DFT results

Calculations on Zr₃O₄F₄ (P6̄) with r2SCAN meta-GGA yield a net moment of 0.00 μB per atom.

Calculations on NaAlB2O5 (P1) with r²SCAN+rVV10 yield a net moment of 0.00 μB per atom.

Calculations on K3Cu3S4 (P-6m2) with r2SCAN meta-GGA yield a net moment of 0.00 μB per atom.

With r2SCAN meta-GGA, we obtain for Na₂Sm₃Hg₂Tl₂ (I4/mmm) (remark: 4f moments left out; the magnetic order is undecided) a net moment of 0.12 μB per atom.

Calculations on CaBe2Ge2-type PrIr₂Si₂ with r2SCAN meta-GGA (remark: 4f moments left out) yield a net moment of 0.00 μB per atom.

Calculations on TiNi₃P₂ (Pmn2₁) with DFT (PBEsol) yield a net moment of 0.00 μB per atom.

Calculations on tetragonal BaTiO₃ (P4mm) with HSE06 hybrid DFT yield a net moment of 0.00 μB per atom.

With DFT (PBE), we obtain for CaIn₂Sn₂ (Cmmm) a net moment of 0.00 μB per atom.

Calculations on rutile MgF₂ (P4₂/mnm) with r2SCAN meta-GGA yield a net moment of 0.00 μB per atom.

With r²SCAN+rVV10, we obtain for ICl (P2₁/c) a net moment of 0.00 μB per atom.

Calculations on Tl₂TiO₃ (Cmcm) with r²SCAN+rVV10 yield a net moment of 0.00 μB per atom.

Calculations on SnIr2Se3 (P21) with r2SCAN meta-GGA yield a net moment of 0.00 μB per atom.

Calculations on K₂MgP (P4/nmm) with r²SCAN+rVV10 yield a net moment of 0.00 μB per atom.

With r2SCAN meta-GGA, we obtain for ZrPdP (Pnma) a net moment of 0.00 μB per atom.

With r2SCAN meta-GGA, we obtain for Na₁₄F₁₃ (Fm3̄m) a net moment of 0.00 μB per atom.

With r2SCAN meta-GGA, we obtain for zircon-type YAsO₄ (I4₁/amd) a net moment of 0.00 μB per atom.

With r²SCAN+rVV10, we obtain for Zr₂GeSiTe₂ (P4̄m2) a net moment of 0.00 μB per atom.

Calculations on GaAl(PO₄)₂ (C2) with r2SCAN meta-GGA yield a net moment of 0.00 μB per atom.

Calculations on LiPt₄In₄ (R3̄m) with r2SCAN meta-GGA yield a net moment of 0.00 μB per atom.

Calculations on Dy₂O₂(SO₄) (C2/c) with r2SCAN meta-GGA (remark: 4f moments left out) yield a net moment of 0.00 μB per atom.

With DFT (PBEsol), we obtain for RhCuBe₂ (Fm3̄m) a net moment of 0.00 μB per atom.

Calculations on ScCuBe₄ (P6₂22) with r2SCAN meta-GGA yield a net moment of 0.00 μB per atom.

With r²SCAN+rVV10, we obtain for ordered Ba₀.₂Sr₀.₈O (I4/mmm) a net moment of 0.00 μB per atom.

Calculations on Hg₂CdSbF₆ (P3̄1m) with r²SCAN+rVV10 yield a net moment of 0.00 μB per atom.